Formula & Space group & Case & Theory & Total spin magnetic moment of the cell [μ_B] & Highest spin moment of any atom [μ_B] \\
\hline
Sn$_2$SeO$_3$ & R$\bar{3}$m & As substituting for Se, 1 out of 4 & LDA & 1 & 0.237 \\
germanium(IV) nitride (Ge$_3$N$_4$) & I$\bar{4}$3d & C substituting for N, 12.5% C doping & SCAN & 1 & 0.274 \\